With HSE06, we obtain for Be on B's site next to C on B's site in h-BN (P63/mmc) (at the measured lattice, charge -1, spin 1/2, about Cs symmetry, nucleus: Be with 3 N at 1.55 to 1.56 Å, part of the defect, 2.53 Å from the atom with the most spin) an isotropic hyperfine coupling constant for ⁹Be of -0.16 MHz, an axial hyperfine constant (A∥ − a_iso)/2 of the ⁹Be nucleus of -0.23 MHz, a ⁹Be quadrupole coupling constant of 2.38 MHz, an electric field gradient asymmetry parameter of 0.13, a net spin within the atom's Voronoi cell of 0.012 electrons and an integrated p spin density inside the atomic PAW sphere of 0.004 electrons.

Calculations on Be on Si's site next to P on C's site in 4H-SiC (P63mc) (4H polytype, charge 0, spin 1/2, on the hexagonal site of Si and the quasi-cubic site of C, about C1 symmetry, nucleus: Be with 3 C at 1.81 to 1.85 Å and 1 P at 2.12 Å, part of the defect, 2.12 Å from the atom with the most spin) with DD-PBE0 on HSE06 geometries yield an isotropic hyperfine coupling constant for ⁹Be of -6.15 MHz, an axial hyperfine constant (A∥ − a_iso)/2 of the ⁹Be nucleus of -0.92 MHz, a ⁹Be quadrupole coupling constant of 1.34 MHz and a net spin within the atom's Voronoi cell of 0.058 electrons.

Calculations on Be on Al's site next to S on N's site in wurtzite AlN (P63mc) (charge +1, spin 1/2, about Cs symmetry, nucleus: Be with 2 N at 1.63 Å and 1 S at 2.04 Å, part of the defect, 2.5 Å from the atom with the most spin) with r²SCAN on HSE06 geometries yield an isotropic hyperfine coupling constant for ⁹Be of 2.36 MHz, an axial hyperfine constant (A∥ − a_iso)/2 of the ⁹Be nucleus of -0.59 MHz, a ⁹Be quadrupole coupling constant of -2.07 MHz and a net spin within the atom's Voronoi cell of 0.007 electrons.

Calculations on a Be–Ca defect pair (Be_Ga–Ca_Ga) in β-gallium oxide (C2/m) (charge -1, spin 1/2, on the Ga site with 4 O at a mean 1.84 Å and the Ga site with 6 O at a mean 2.00 Å, about C1 symmetry, nucleus: Be with 4 O at 1.63 to 1.73 Å, part of the defect, 1.73 Å from the atom with the most spin) with r²SCAN on HSE06 geometries yield an isotropic hyperfine coupling constant for ⁹Be of 4.17 MHz, an axial hyperfine constant (A∥ − a_iso)/2 of the ⁹Be nucleus of -1.20 MHz, a ⁹Be quadrupole coupling constant of 0.63 MHz and a net spin within the atom's Voronoi cell of -0.009 electrons.

Calculations on an Al–Be defect pair (Al_Ga–Be_Ga) in gallium nitride (charge 0, spin 1/2, about Cs symmetry, nucleus: Be with 3 N at 1.71 Å, part of the defect, 2.68 Å from the atom with the most spin) with PBEsol on HSE06 geometries yield an isotropic hyperfine coupling constant for ⁹Be of -0.30 MHz, an axial hyperfine constant (A∥ − a_iso)/2 of the ⁹Be nucleus of -0.31 MHz, a ⁹Be quadrupole coupling constant of 1.96 MHz and a net spin within the atom's Voronoi cell of 0.004 electrons.